PBEsol gives K$_{2}$Se$_{5}$Sn$_{2}$ (C2/c, #15) (+2% equibiaxial strain in (010)) a CBM effective mass of 0.21 mₑ.
PBEsol gives ScAlB2N4 (R3m) a CBM effective mass of 3.48 mₑ.
mBJ predicts that In$_{2}$N$_{4}$ScY (Pmm2, #25) (uniaxially strained by +1.6% along [100], zero transverse strain) has a CBM effective mass of 0.26 mₑ.
PBEsol predicts that Al7Ga2P3As6 (Cm) (remark: doubtful) has a CBM effective mass of 0.32 mₑ.
Measurements on unstrained SiC (zincblende, F-43m) find an electron mass of 0.31 m_e. GFN1-xTB (tight binding) predicts that 3C-SiC (F-43m) (+0.75% uniaxial strain along [110]) (remark: doubtful: the result may have an error that comes from the set-up or the analysis) has a CBM effective mass of 0.43 mₑ.
r2SCAN predicts that lanthanum scandate (LaScO$_{3}$) (P3m1, #156) has a CBM effective mass of 0.97 mₑ.
PBEsol gives ordered InTe$_{0.5}$S$_{0.5}$ (P2$_{1}$/m, #11) (remark: doubtful: the gap is so narrow that the bands may be inverted) a CBM effective mass of 0.25 mₑ.
LDA predicts that Na3AsS3 (R3c) has a CBM effective mass of 0.95 mₑ.
MS2 gives MgO$_{6}$Sn$_{5}$ (P4mm, #99) ((001) in-plane biaxial strain of +1.6%, no out-of-plane cell relaxation) a CBM effective mass of 0.36 mₑ.
r2SCAN+rVV10 predicts that Ge2SbGaS5 (P3m1) (remark: doubtful: the gap is so narrow that the bands may be inverted) has a CBM effective mass of 0.27 mₑ.
WC gives LuNbO4 (P21) a CBM effective mass of 1.76 mₑ.
PBEsol predicts that LuO$_{8}$ScTa$_{2}$ (P2, #3) (uniaxial strain ∥ [001]: +1.5%) (remark: doubtful) has a CBM effective mass of 2.07 mₑ.
PBEsol gives Mg2SSe (P-4m2) a CBM effective mass of 0.23 mₑ.
PBEsol gives O$_{5}$TiW (I4mm, #107) (remark: doubtful) a CBM effective mass of 0.37 mₑ.
PBEsol gives MgTiO3 (I4/mcm) (remark: doubtful) a CBM effective mass of 0.78 mₑ.
LDA gives W4S5Te3 (Pm) (at 2 GPa) (remark: doubtful: the gap is so narrow that the bands may be inverted) a CBM effective mass of 0.42 mₑ.